Simulation summary

* Cu1 Sc2 Se1 (Pnma, #62), temperature: 300: Boltzmann equation in PET-MAD, on a structure that the potential relaxed and DFT didn't share of the lattice thermal conductivity that is tunnelling between modes at 300 K by the Boltzmann equation in a learned potential 6.46 %, share of the heat-carrying phonons' scattering that is by four-phonon collisions at 300 K by the Boltzmann equation in a learned potential 6.4 %, free path beyond which half of the heat is carried at 300 K by the Boltzmann equation in a learned potential 14.9 nm, lattice thermal conductivity along a at 300 K by the Boltzmann equation in a learned potential 3.47 W/(m K), lattice thermal conductivity along b at 300 K by the Boltzmann equation in a learned potential 5.66 W/(m K), lattice thermal conductivity along c at 300 K by the Boltzmann equation in a learned potential 5.05 W/(m K)
* Br1 Ga1 Ge1 (Cmcm, #63): DFT (r2SCAN) formation energy -0.45 eV/atom